Calculated properties

ZnAg3 (Imm2) | PET-MAD-S 1.6 (machine-learned potential) (remark: doubtful: the cell and its end members may not have kept one structure) | enthalpy of mixing ΔH_mix with respect to pure P63/mmc zinc and P63/mmc silver -20.88 meV/atom
ZnAg (C2/m) | PET-MAD-S 1.6 (machine-learned potential) (remark: doubtful: the cell and its end members may not have kept one structure) | enthalpy of mixing ΔH_mix with respect to pure P63/mmc zinc and P63/mmc silver -54.03 meV/atom
Zn7Ag (P-6m2) | DFT-PBEsol (remark: doubtful: the cell and its end members may not have kept one structure) | enthalpy of mixing ΔH_mix with respect to pure P63/mmc zinc and P63/mmc silver -29.31 meV/atom